Calculated properties

Formula; Space group; System; Functional; Remark; Result
CaMgO4; P2_1/c, monoclinic; -; r²SCAN; doubtful; CBM effective mass 1.96 m_e
Nb3Te4; P6_3/m, hexagonal; Sn_Nb defect, substitution level 1/12; vdW-DF2; doubtful: it includes the strain energy of another functional's geometry; ΔE_sub 1.5 eV
MgCdZn2SeS3; Cm; -; SOGGA; doubtful: it includes the strain energy of another functional's geometry; MgCdZn2S4–MgCdZn2Se4 mixing energy (R3m endmembers as reference) 20.15 meV/atom
YCuIn5; P4/mmm; neutral Y vacancy, 28-atom cell, from the pure elements; GGA-PBEsol; doubtful; ΔE_f 2.2 eV